Calculated properties

Crystal, System, Functional, Remark, Result
amorphous InZnO_x (In/Zn = 2/1), "O atom (bonded to 2 In and 1 Zn; 3.35 Å from the defect) at interstitial H (charge +1; as a hydroxyl; nearest metals Zn at 2.4 Å, Zn at 2.5 Å, In at 2.6 Å, Zn at 2.6 Å and Zn at 3.0 Å)", r²SCAN, "not checked against measurements; a learned potential made the glass; without the cell's charged background, about 0.2 eV higher per unit of positive charge; with the core hole its sign may differ", initial-state O 1s binding-energy shift (relative to its element's mean in the defect-free film) -0.76 eV; initial-state O 1s binding-energy shift (relative to the same atom without the defect) -0.09 eV
monoclinic gallium oxide, "S_O–Fe_Ga pair, charge 0, spin 5/2, on the O site with 3 Ga at a mean 1.91 Å and the Ga site with 6 O at a mean 2.00 Å, about C1 symmetry, nucleus: O with 2 Ga at 1.83 to 1.93 Å and 1 Fe at 1.97 Å, 1.97 Å from the atom with the most spin", r2SCAN on HSE06 geometries, -, quadrupole coupling eQVzz/h of ¹⁷O 4.15 MHz; net spin on the atom (in its Voronoi cell) 0.153 electrons
ionization of [Au(C2H4NO2)(H2O)] in water to its conjugate base [Au(C2H4NO2)(OH)]⁻ and H⁺, "ligand, in any protonation state: glycinate", ωB97M-V/SMD//B3LYP-D4 with 12 explicit outer waters plus a DLPNO-CCSD(T) correction found without them, the same calculation in ωB97M-V/SMD missed its lab check; the method's mean absolute error on like measurements is 1.9 log units, pKa at 25 °C 5.0
wurtzite-structure AlN containing 12.5 at.% beryllium and 12.5 at.% germanium relative to total cations, "zero stress, single Al36Be6Ge6N48 SQS, lowest-energy unconstrained switching path found, 48 f.u. reversed", LDA, not checked against measurements, switching barrier 83.5 meV per formula unit